Calculated properties

transition-state theory on rev-vdW-DF2//r²SCAN+rVV10 predicts that tetrakis(dimethylamido)hafnium adsorbed on a full inhibitor layer of aniline (bound by aniline + OH* → C6H6N* + H2O; 4.6 per nm²), less one molecule per cell, on hydroxylated monoclinic HfO2(-111), with 2.3 terminal OH and 2.3 bridging OH per nm² (1.31 nm² cell, gas at 10 Pa) (remark: not checked against measurements; with estimated vibrations) has a log10 of the equilibrium fractional coverage by the intact molecule, ignoring reactions (250 °C) of -10.2.
transition-state theory on HSE06-D3(BJ)//r²SCAN+rVV10 gives H2 adsorbed on a full inhibitor layer of aniline (bound by aniline → C6H6N* + H*; 1.4 per nm²) on a-SiO2 in the dried state (surface concentration of free OH: 1.4/nm²) with Si sites that are strained and exposed (1.45 nm² cell, gas at 10 Pa) (remark: r2SCAN+rVV10 missed its lab check on layers' densities and losses; one patch of a glass that a learned potential made; the slab has a lower form) a log10 of the equilibrium fractional coverage by the intact molecule, ignoring reactions (250 °C) of -7.9.
transition-state theory on optB88-vdW//r²SCAN+rVV10 predicts that RuO4 adsorbed on a full inhibitor layer of diethyl sulfide (bound by Et2S → C2H5S* + C2H5*; 2.2 per nm²) on pristine (100) surface of TiN (1.78 nm² cell, gas at 10 Pa) (remark: not checked against measurements; its electronic state is in doubt; with estimated vibrations) has a log10 of the equilibrium fractional coverage by the intact molecule, ignoring reactions (250 °C) of 0.0.
transition-state theory on r²SCAN+rVV10 gives tris(acetylacetonato)rhodium adsorbed on a full inhibitor layer of aniline (bound by aniline → C6H6N* + ½ H2; 1.9 per nm²), less one molecule per cell, on bare Ru(0001) surface (1.57 nm² cell, gas at 10 Pa) (remark: not checked against measurements; with estimated vibrations) a log10 of the equilibrium fractional coverage by the intact molecule, ignoring reactions (250 °C) of 0.0.
transition-state theory on r²SCAN+rVV10 predicts that tetrakis(dimethylamido)hafnium adsorbed on a full inhibitor layer of octylphosphonic acid (bound by OctPO3H2 + NH2* → PC8H18O3* + NH3; 4.3 per nm²), less one molecule per cell, on amorphous Si3N4 film surface with NH2 and NH site densities of 4.3 and 4.3 nm⁻², respectively (1.16 nm² cell, gas at 10 Pa) (remark: not checked against measurements; one patch of a glass that a learned potential made; the reference layer relaxed to a lower form; the slab has a lower form; with estimated vibrations) has a log10 of the equilibrium fractional coverage by the intact molecule, ignoring reactions (250 °C) of -9.7.
transition-state theory on optB88-vdW//r²SCAN+rVV10 predicts that pentakis(dimethylamido)tantalum adsorbed on a full inhibitor layer of aniline (bound by aniline → C6H6N* + ½ H2; 5.4 per nm²), less one molecule per cell, on bare Cu(111) surface (1.48 nm² cell, gas at 10 Pa) (remark: not checked against measurements; with estimated vibrations) has a log10 of the equilibrium fractional coverage by the intact molecule, ignoring reactions (250 °C) of -8.2.
transition-state theory on rev-vdW-DF2//r²SCAN+rVV10 gives H2O adsorbed on a full inhibitor layer of diethyl sulfide (bound by Et2S → C2H5S* + C2H5*; 2.7 per nm²) on bare W(110) surface (1.48 nm² cell, gas at 10 Pa) (remark: r2SCAN+rVV10 missed its lab check on layers' densities and losses; the reference surface relaxed to a lower form) a log10 of the equilibrium fractional coverage by the intact molecule, ignoring reactions (250 °C) of -8.6.
transition-state theory on HSE06-D3(BJ)//r²SCAN+rVV10 gives bis(ethylcyclopentadienyl)ruthenium adsorbed on a full inhibitor layer of pyridine (bound by pyridine → C5H4N* + H*; 2.0 per nm²), less one molecule per cell, on Mo native oxide, modeled as a-MoO3 with 4.1 OH/nm² (1.46 nm² cell, gas at 10 Pa) (remark: not checked against measurements; one patch of a glass that a learned potential made; with estimated vibrations) a log10 of the equilibrium fractional coverage by the intact molecule, ignoring reactions (250 °C) of -5.8.